Simulation summary

* PdSSe [#29], (100) surface plane, slab thickness = 8.5 Å: GGA-PBEsol VBM depth below vacuum 5.2 eV
* Cs3F2H [#71], (001) surface plane, slab thickness = 19.2 Å: DFT-LDA VBM depth below vacuum 2.7 eV